First-principles data

| Compound | Case | Theory | Remark | Mo 3d5/2 binding energy (referenced to the Fermi level, calibrated to one measured line) [eV] | Molybdenum 3d5/2 core-electron binding energy shift (ΔCEBE) from the same level in the substrate [eV] |
|---|---|---|---|---|---|
| O(2×1)/Mo(110) with threefold-hollow adsorption at θ_O = 0.5 | surface Mo atom (bonded to O and 10 Mo, and to 2 C of the adsorbate; 1.1 Å below the adsorbate-free surface's top heavy atom) beside intact adsorbed C2H4, coverage 0.89 per nm² | RPBE ΔSCF on r2SCAN+rVV10 geometries | a bond of the surface opens | 228.03 | 0.14 |